{"formula": "LaScCu4", "sg": "P6/mmm", "case": "(10-10) surface plane, d_slab = 3.7 Å", "xc": "r²SCAN+rVV10", "remark": "doubtful", "density of states within about 0.2 eV of the Fermi energy [states/eV per atom]": 0.851}
{"formula": "Rb2SiS3", "sg": "C2/m", "case": "Sr_Rb center (5-fold site), 1 out of 12", "xc": "r²SCAN", "unit-cell edge length a [angstrom]": 13.12, "cell length b [angstrom]": 6.825, "unit cell dimension c [angstrom]": 9.475, "⟨d_NN⟩ (dopant site, 5-fold coordination) [angstrom]": 3.168, "change in cell volume per atom [%]": -2.486}
{"formula": "CaAl2O4", "sg": "P2_1/m", "case": "Zr_Al center (site 2 of 2), 1 out of 8", "xc": "r²SCAN+D3(BJ)-ATM", "remark": "doubtful: differences from other cells or methods may come from unequal k-meshes, smearings or other settings", "max. atomic spin moment m_s [Bohr magnetons]": 0.326}
{"formula": "KIrF6", "sg": "R-3m", "case": "(11-20) surface, 7.6 Å film", "xc": "HISS", "max. atomic spin moment m_s [Bohr magnetons]": 1.174}